{"compound": "LuNbO4 (lutetium orthoniobate)", "space_group": "F-43m, #216", "method": "PBEsol+D3(BJ)-ATM", "mean electron mass [electron masses]": 1.07}
{"compound": "ZnN6", "space_group": "P21/c, #14", "system": "(001) in-plane biaxial strain of +2%", "method": "HSE06+D3(BJ)", "calculated band gap [eV]": 4.94}
{"compound": "RbAgSe", "space_group": "P4/nmm, #129", "method": "PET-MAD-S 1.6 (machine-learned potential)", "lowest optical phonon at the zone centre (negative if imaginary) [cm⁻¹]": 46.08}
{"compound": "Sr2ScNbO6", "space_group": "R-3, #148", "method": "DFT (PBEsol)", "calculated band gap [eV]": 3.09}
{"compound": "ZrTi2CuCd2", "space_group": "I4/mmm, #139", "method": "MACE-MPA-0 (machine-learned potential)", "bulk modulus [GPa]": 93}
{"compound": "ordered Cd0.25Zn0.75S", "space_group": "P-43m, #215", "method": "PBEsol+D3(BJ)", "energy of formation [eV per atom]": -0.80}
{"compound": "RbGeH3", "space_group": "R3m", "system": "on the lattice of CsGeH3", "method": "PET-OMAD-S (machine-learned potential)", "remark": "without LO-TO splitting", "top optical phonon [cm⁻¹]": 1679}
{"compound": "stannite Cu2CoGeSe4", "method": "AM05+SOC", "net moment [μB per atom]": 0.00}